At the PBEsol level, CsCo2P2 in I4/mmm shows an electronic DOS in a window of about ±0.2 eV centered on the Fermi energy of 0.433 states/eV per atom, a G_Hill of 46.02 GPa, an E_VRH of 110.8 GPa, an elastic constant C11 of 144.2 GPa, an elastic constant C12 of 43.78 GPa and an elastic constant C13 of 29.68 GPa.
According to HSE06, CaAu2Si2 in I4/mmm has an electronic DOS in a window of about ±0.2 eV centered on the Fermi energy of 0.242 states/eV per atom.